At the DFT (r2SCAN) level, Zn2BaO3 (011) in #71 (top layer a half-occupied layer of Ba, then O) shows a surface energy of 0.81 J m-2.
According to DFT (r2SCAN), double perovskite MoMgBa2O6 (100) (top layer O, then 2 Ba, from the bulk band edges) has an E_vac − E_CBM of 1.72 eV.
At the hybrid DFT (HSE06) level, MnSr2Te2F2 (201) in #115 (top layer Mn, then Te, Sr, a half-occupied layer of F and Te, from the bulk band edges) shows an IP of 4.41 eV.
At the DFT (r2SCAN) level, a dilute Ni solute in B20 FeGe in P213 (remark: it replaces Fe) shows a solution energy at the solubility limit of 0.04 eV and a relaxation volume ΔV_rel of -1.8 Å³ per solute atom.